DFT results

WV<sub>4</sub> [R-3m] by r2SCAN → elastic constant (C11) 278 GPa, elastic constant (C12) 158 GPa, elastic constant (C13) 150 GPa, elastic constant (C33) 216 GPa, elastic constant (C44) 68.8 GPa, elastic constant (C14) 18.8 GPa
Ba2Cu3AuSb4 [P-4m2] by r2SCAN → interband ε2 (0.5 eV) 47, interband ε2 (0.75 eV) 26, interband ε2 (1 eV) 12, interband ε2 (1.25 eV) 6.4, interband ε2 (1.5 eV) 5.3, interband ε2 (2 eV) 11